DFT results

Task: estimate the r2SCAN+rVV10 result for LaLuN2 [R-3m].
Answer: volume 15.7 Å³/atom

Task: estimate the r2SCAN result for CuNiSb [P63/mmc].
Answer: volume 15.1 Å³/atom

Q: What does r2SCAN+rVV10 give for Cd4In6Rb3 [I4/mmm]?
A: The net magnetic moment is 0.00 μB/atom.

Task: estimate the PBEsol, fully quasi-harmonic result for C3Mo2SnTi2 [P3m1].
Answer: mean linear thermal expansion at 300 K in the full quasi-harmonic approximation by PBEsol 7.8 10⁻⁶/K

Q: What does Boltzmann equation in PET-MAD, on a structure that the potential relaxed and DFT didn't give for LiSrSb [Pnma] (temperature: 300)?
A: The mean lattice thermal conductivity at 300 K by the Boltzmann equation in a learned potential is 3.30 W/(m K), the lattice thermal conductivity in its best direction at 300 K by the Boltzmann equation in a learned potential is 4.20 W/(m K), the lattice thermal conductivity in its worst direction at 300 K by the Boltzmann equation in a learned potential is 2.53 W/(m K), the ratio of the best direction's lattice thermal conductivity to the worst's at 300 K by the Boltzmann equation in a learned potential is 1.66, the mean lattice thermal conductivity with one isotope of each element at 300 K by the Boltzmann equation in a learned potential is 3.34 W/(m K) and the mean width of the phonons, as a share of their frequency, at 300 K by the Boltzmann equation in a learned potential is 2.0 %.

Task: estimate the HSE06 result for IO4Y [P2/c].
Answer: net magnetic moment 0.00 μB/atom

Q: What does PBEsol give for Y2Ni2Sn [Immm]?
A: The phonon-limited resistivity at 300 K along the best direction is 27.75 μΩ cm, the ratio of the highest to the lowest resistivity by direction is 1.78, the phonon-limited resistivity at 77 K by Ziman's formula is 6.27 μΩ cm, the rise of the phonon-limited resistivity with temperature at 300 K is 0.352 % per K, the Drude lifetime of the electrons at 300 K is 10.6 fs and the plasma energy in PBEsol is 3.66 eV.

Task: estimate the LDA result for CLa2Pb2Sc2 [I4/mmm].
Answer: net magnetic moment 0.00 μB/atom

Q: What does r2SCAN+rVV10 give for potassium tetrabromoindate [Ama2]?
A: The net magnetic moment is 0.00 μB/atom.

Task: estimate the HSE06 result for scandium(III) selenide [C2/m].
Answer: calculated least direct gap 2.16 eV
In experiments on Sc2Se3 (Fddd), the band gap is 2.13 eV.

Q: What does r2SCAN give for Ag2NaSb [Cmcm]?
A: The volume is 23.6 Å³/atom.

Task: estimate the vdW-DF-cx result for AsBa2Br [R-3m].
Answer: density 4.77 g/cm³ and energy above competing phases -32 meV/atom

Task: estimate the r2SCAN+rVV10 result for H3K2Pd [P4/mmm].
Answer: density 2.49 g/cm³, energy above competing phases 35 meV/atom and cohesive energy 2.51 eV/atom

Q: What does PBEsol give for Y4NiCu3Si4 [P-6m2]?
A: The volume is 17.9 Å³/atom.

Q: What does r2SCAN give for InNbO3 [R-3]?
A: The electron mass in the lightest direction is 1.97 mₑ, the electron mass in the heaviest direction is 2.09 mₑ, the density-of-states mass of the electrons is 7.97 mₑ, the electrons' distance to the next band at their edge is 0.35 eV, the electrons' least distance to the next band, among the states near their edge is 0.05 eV and the hole mass in the lightest direction is 0.43 mₑ.

Task: estimate the PBEsol result for GaOsRuV [F-43m].
Answer: resistivity at 300 K of a square wire 8 nm wide 52.3 μΩ cm